First-principles data

PBEsol predicts that a neutral B interstitial defect in orthorhombic PdGe (supercell of 32 atoms, under germanium-rich conditions) has a formation energy E_f of 2.68 eV.
PET-OMat-S (machine-learned potential) predicts that the neutral Mo vacancy in NbMoS₂Se₂ in P3m1 (vs. pure elements, 24 atoms/cell) (remark: doubtful: it includes the strain energy of another functional's geometry) has a formation energy E_f of 5.27 eV.
PET-OMat-S+D3(BJ) (machine-learned potential) gives a neutral In-on-Al antisite (site 2 of 3) in In2Al3As5 in Cm (30-atom cell, from the pure elements) a formation energy E_f of 0.42 eV.
PBE gives the neutral Ga self-interstitial in AlGa₂As₂Sb in Cm (vs. pure elements, 36 atoms/cell) (remark: doubtful) a formation energy E_f of 1.40 eV.
r²SCAN+rVV10 gives a neutral Sc vacancy (site 1 of 2) in Sc4AlN5 in C2/m (30-atom cell, from the pure elements) (remark: doubtful: it includes the strain energy of another functional's geometry) a formation energy E_f of 9.95 eV.
SevenNet-l3i5 (machine-learned potential) gives the neutral Ni vacancy (site 2 of 3) in Ni₃PtCo₂Si₆ in Pm (vs. pure elements, 24 atoms/cell) a formation energy E_f of 1.23 eV.
PBE+D3(BJ) predicts that a neutral Se-on-S antisite in W2SSe3 in P-1 (24-atom cell, from the pure elements) has a formation energy E_f of 0.59 eV.
LDA gives the neutral C vacancy in V₃CN₂ in P-3m1 (vs. pure elements, 24 atoms/cell) (remark: doubtful: it includes the strain energy of another functional's geometry) a formation energy E_f of 0.28 eV.
PBEsol gives the neutral Ta vacancy in Ta₂F in Fmmm (supercell of 36 atoms, under tantalum-rich conditions) a formation energy E_f of 1.52 eV.
PBEsol predicts that the neutral Ag vacancy (next to 6 Ag, 4 Au and 2 Pd) in Ag₂AuPd in Pmm2 (vs. pure elements, 32 atoms/cell) has a formation energy E_f of 0.90 eV.
r²SCAN gives a neutral H interstitial defect in hexagonal close-packed Re (vs. pure elements, 48 atoms/cell) (remark: doubtful) a formation energy E_f of 0.01 eV.
TPSS gives the neutral Ta vacancy in WTaS₂Se₂ in P3m1 (vs. pure elements, 24 atoms/cell) (remark: doubtful: it includes the strain energy of another functional's geometry) a formation energy E_f of 4.28 eV.
LDA predicts that a neutral O interstitial in GeSi5N8 in I-4 (28-atom cell, from the pure elements) (remark: doubtful: it includes the strain energy of another functional's geometry) has a formation energy E_f of 0.79 eV.
MACE-MPA-0 (machine-learned potential) predicts that a neutral Si-on-Ge antisite (site 2 of 5) in SiGe7 in Amm2 (32-atom cell, Si-rich) has a formation energy E_f of 0.06 eV.
PET-OMat-S (machine-learned potential) predicts that the neutral Nb vacancy in β-Nb₂N (supercell of 27 atoms, under niobium-rich conditions) has a formation energy E_f of 2.31 eV.
LDA predicts that the neutral Ge vacancy (site 1 of 4) in Ge₂Si₃ in R3m (supercell of 40 atoms, under germanium-rich conditions) (remark: doubtful: it includes the strain energy of another functional's geometry) has a formation energy E_f of 3.44 eV.